Computed values

Q: What does r²SCAN give for Mg4Nb2O9 (P-3c1)?
A: The total magnetic moment per atom is 0.00 μB/atom.

Q: What does r²SCAN give for PtCdAs2P4 (Pnnn)?
A: The total magnetic moment per atom is 0.00 μB/atom.

Q: What does r²SCAN give for RhSn (P213)?
A: The total magnetic moment per atom is 0.00 μB/atom.

Q: What does r2SCAN+U give for 9R-BaMnO3?
A: The total magnetic moment per atom is 0.00 μB/atom.

Task: estimate the r2SCAN+rVV10 result for tetragonal Hf2Sb3 (No. 129).
Answer: total magnetic moment per atom 0.00 μB/atom

Task: estimate the PBEsol result for hexagonal Hf3Ti2GeB8 (No. 187).
Answer: total magnetic moment per atom 0.00 μB/atom

Task: estimate the r²SCAN result for Tb8P2S7 (P-31m) (remark: 4f moments left out).
Answer: total magnetic moment per atom 0.00 μB/atom

Q: What does r²SCAN give for tetragonal Sr2HfO4 (No. 138)?
A: The total magnetic moment per atom is 0.00 μB/atom.

Task: estimate the r2SCAN+U result for orthorhombic Ra2CuO3 (No. 63).
Answer: total magnetic moment per atom 0.00 μB/atom

Q: What does r²SCAN give for triclinic Cu4B4TeSe7 (No. 1)?
A: The total magnetic moment per atom is 0.00 μB/atom.

Task: estimate the r²SCAN result for cubic TbScSe2 (No. 227) (remark: 4f moments left out).
Answer: total magnetic moment per atom 0.00 μB/atom

Q: What does r²SCAN give for rhombohedral CaTiGe2Se6 (No. 146)?
A: The total magnetic moment per atom is 0.00 μB/atom.

Q: What does r²SCAN give for tetragonal MoReSi2 (No. 99)?
A: The total magnetic moment per atom is 0.00 μB/atom.

Q: What does r²SCAN give for hexagonal V2Be3Si (No. 194)?
A: The total magnetic moment per atom is 0.00 μB/atom.

Q: What does r²SCAN give for trigonal CsCaWReO8 (No. 156)?
A: The total magnetic moment per atom is 0.00 μB/atom.

Q: What does HSE06 give for ilmenite-type ZnSnO3 (No. 148)?
A: The total magnetic moment per atom is 0.00 μB/atom.